Computed values

Crystal  Symmetry  Method  Result
MnPt3Al  C2/c  DFT (r2SCAN)  highest spin moment in any atom-centred sphere 3.90 μ_B
intermetallic CrRh₂Au  P4/mmm  DFT (r2SCAN)  highest spin moment in any atom-centred sphere 2.58 μ_B
Br4 Cl2 K2 Ru1  C2/m  r2SCAN+rVV10  highest spin moment in any atom-centred sphere 1.33 μ_B
intermetallic NbCoRhZn  F-43m  DFT (r2SCAN)  highest spin moment in any atom-centred sphere 1.54 μ_B
Mn₂Pt₅Ge (manganese platinum germanide)  Pbam  DFT (r2SCAN)  highest spin moment in any atom-centred sphere 4.15 μ_B; energy difference E_non-AM − EAM between the most stable non-altermagnetic and altermagnetic orders -11 meV per magnetic atom
As2 Ca2 Co2 N1  C2/m  DFT (r2SCAN)  highest spin moment in any atom-centred sphere 1.37 μ_B
U₂OsC₂ (uranium osmium carbide)  I4/mmm  DFT (r2SCAN)  highest spin moment in any atom-centred sphere 0.90 μ_B
intermetallic Zr₂Co₂Ga  C2/c  DFT (r2SCAN)  highest spin moment in any atom-centred sphere 0.95 μ_B; average spin splitting in the highest 1 eV of occupied states 0.086 eV; average spin splitting in the lowest 1 eV of unoccupied states 0.068 eV; highest degree of spin polarisation of an electric current 8 %; energy difference E_non-AM − EAM between the most stable non-altermagnetic and altermagnetic orders 7.7 meV per magnetic atom
Rb₂LiTiSb₂ (rubidium lithium titanium antimonide)  Ibam  r2SCAN+rVV10  highest spin moment in any atom-centred sphere 0.97 μ_B
intermetallic Nb₄FeCo  I422  DFT (r2SCAN)  highest spin moment in any atom-centred sphere 1.96 μ_B
Sr₂AlUS₆ (strontium aluminum uranium sulfide)  P2₁/c  DFT (r2SCAN)  highest spin moment in any atom-centred sphere 1.18 μ_B; average spin splitting in the highest 1 eV of occupied states 0.014 eV; average spin splitting in the lowest 1 eV of unoccupied states 0.010 eV; energy difference E_non-AM − EAM between the most stable non-altermagnetic and altermagnetic orders 0.1 meV per magnetic atom
intermetallic CrRuRhGa  F-43m  DFT (r2SCAN)  highest spin moment in any atom-centred sphere 2.43 μ_B
brandtite (Ca₂Mn(AsO₄)₂·2H₂O)  -  r2SCAN+U  highest spin moment in any atom-centred sphere 4.25 μ_B; energy difference E_non-AM − EAM between the most stable non-altermagnetic and altermagnetic orders -1.9 meV per magnetic atom
Mg1 Ni1 O7 P2  P-1  r2SCAN+U  highest spin moment in any atom-centred sphere 1.71 μ_B
intermetallic CoPtZnGa  F-43m  DFT (r2SCAN)  highest spin moment in any atom-centred sphere 1.54 μ_B
intermetallic Zr₃Co₂  Immm  DFT (r2SCAN)  highest spin moment in any atom-centred sphere 0.20 μ_B